{"compound": "BN", "space_group": "F-43m", "system": "O on N's site next to interstitial H, charge +1, spin 1/2, about C3v symmetry, nucleus: B with 4 N at 1.54 to 1.57 Å, 3.32 Å from the atom with the most spin, mean of 3 alike", "method": "DD-PBE0 on HSE06 geometries", "remark": "this charge is never the stable one", "isotropic ¹¹B hyperfine coupling a [MHz]": 14.7, "axial ¹¹B hyperfine coupling b (A∥ = a + 2b) [MHz]": 1.90, "quadrupole coupling eQVzz/h of ¹¹B [MHz]": -0.31, "net spin on the atom (in its Voronoi cell) [electrons]": 0.017}